Computed values

Compound  Symmetry  Case  Functional  Remark  Result
Ca2GaO3Br  P4/nmm  at 9 GPa  r2SCAN  -  harmonic mean of the directional hole effective masses 1.347 m_e
NbGeW2Si2  Amm2, #38  -  HSE06  -  volume per atom 14.9 Å³/atom
GaMn4C2As  P-6m2, #187  at 1.5 gigapascals  r2SCAN  -  electronic density of states near the Fermi level (within about 0.2 eV) 0.463 states/eV per atom; spin polarization around the Fermi energy -21.43 %; largest atomic spin magnetic moment 2.571 μB
Pt5Pd4Co4  I4/m, #87  -  PET-OMat-S (machine-learned potential)  without LO-TO splitting  top zone-centre optical mode 215 cm-1
NiCo4RhIr2  P4/mmm, #123  -  rVV10  doubtful  lowest optical phonon frequency at Γ (imaginary shown as negative) 100.9 cm-1
TeSe3O  P1  -  PBEsol  -  effective mass of electrons 0.78 m_e
Ni2Cu2PtFe2  C2/m, #12  -  PBEsol  -  volume per atom 11.7 Å³/atom
Zn2CrAl3O8  R-3m  -  PET-OMat-S (machine-learned potential)  -  B0 185 GPa